Computed values

hexagonal GeO2, P-on-Ge substitution adjacent to a Si-on-Ge substitution (P_Ge–Si_Ge)
functional: HSE06
remark: P_Ge–Si_Ge(-1) has rearranged away from the named sites; the host may rearrange around P_Ge–Si_Ge(-1); the host may rearrange around P_Ge(-1)
binding energy (positive if they attract) (Fermi level at the conduction band's bottom): 0.02 eV

BaAl2Ge0.5Si1.5 [I4/mmm, No. 139], randomly mixed alloy
functional: r2SCAN
formation energy: -0.39 eV/atom

CuAu-I ordered In0.5Ga0.5As [P-4m2, No. 115], S-on-As substitution adjacent to a S-on-As substitution (S_As–S_As), ordered arrangement of the alloy atoms
functional: r2SCAN
lowest energy found relative to the nearest pair (charge +2, 5.87 Å apart): -0.07 eV
lowest energy found relative to the nearest pair (charge +2, 5.92 Å apart): -0.07 eV

In2TeO6 [P321, No. 150], Cr-on-In substitution (Cr_In), 3f (0.71, 0, 0.5), growth limit minimizing the defect's ΔHf
functional: r²SCAN with HSE06 band edges
remark: further charges may be stable
formation energy with Fermi level in mid gap: -0.11 eV

(210) NaPrTe2 surface [Fd-3m, No. 227], NaPrTe2 termination above NaPrTe2
functional: r²SCAN+rVV10
surface energy: 0.62 J/m2

CuNi2Te3 [P21/m]
functional: r²SCAN+rVV10
layer spacing in the crystal: 6.73 Å
shortest contact between layers: 3.84 Å

(100) YScPd surface [Pnma, No. 62], Y termination above Sc
functional: r2SCAN
surface energy: 1.35 J/m2

(001) BaSrCuO3 surface [C2/m, No. 12], Ba termination above O, from the bulk band edges
functional: r2SCAN
remark: The ionisation energy lies outside the usual range, so it may be wrong
electron affinity: 0.49 eV

CdZnTe2 [Cm], interstitial Te, in the growth that favours it most
functional: r²SCAN+rVV10 with HSE06 band edges
formation energy with Fermi level in mid gap: 1.27 eV

CeCr2Si2C [P4/mmm], (101) surface, ending in half a plane of CrC over Si
functional: r2SCAN
work function: 4.32 eV

(010) CsCuUSe3 surface [Cmcm, No. 63], Cs termination above 2 Se, from the bulk band edges
functional: HSE06
ionization potential: 3.18 eV

(001) Ba2NiO4 surface [I4/mmm, No. 139], BaO termination above NiO2
functional: r2SCAN
outer atoms move out from slab middle (Ba): -0.01 Å
outer atoms move out from slab middle (O): -0.02 Å